1. Pb3SnS2Se2 (space group Pmm2, No. 25), As_Se (next to 6 Pb), 1 out of 8: TM theoretical energy gap between occupied and unoccupied states 0.000 eV
2. intermetallic Sr2AgZn (space group P4/mmm, No. 123), Ag_i^{0}, calculated in a cell of 32 atoms: r²SCAN maximum atomic displacement in the host lattice 1.301 Å
3. intermetallic HfNbAu (space group P4/nmm, No. 129): LDA mean density of states in a window of roughly ±0.2 eV centred on E_F 0.796 states/eV per atom
4. Cs2NbSeCl5 (space group I4mm, No. 107), Br_Se, 1 out of 4: LDA total spin magnetic moment of the cell 0.991 Bohr magnetons, largest single-site spin moment (m_max) 0.591 Bohr magnetons
5. intermetallic Ca2NiCuSn4 (space group Amm2, No. 38), (010) surface plane, 6.5 Å thick film: r²SCAN work function φ 3.8 eV
6. beryllium zinc selenide Be2Zn3Se5 (space group R3m, No. 160), (11-20) surface plane, 3.8 Å thick film: r²SCAN γ_surf 0.3 J/m²
7. WSe6ICl6 (space group P-1): rMS-RPBEl mean density of states in a window of roughly ±0.4 eV centred on E_F 0.560 states/eV per atom
8. LiLa2SbO6 (space group P21/c), neutral H interstitial, 40-atom cell, from the pure elements: r²SCAN formation energy 2.3 eV